PBE force theorem, mean field predicts that MnTcO3 (R3c) (transition: Néel) has a mean-field T_N from force-theorem exchange parameters of 788 K. DFT (PBE) gives CaIr4B4 (P42/n) an incompressibility of 223 GPa.